Fe3Ga4 [C2/m], at a temperature of 300 K | r2SCAN meta-GGA | cubic forces at classical thermal displacements percent of harmonic 17 | four phonon percent of heat carrying phonons scattering 7 | tunnelling percent of conductivity 21
iodosodalite (Na4Al3Si3O12I), at a temperature of 600 K | r2SCAN meta-GGA | cubic forces at classical thermal displacements percent of harmonic 20 | four phonon percent of heat carrying phonons scattering 26 | tunnelling percent of conductivity 51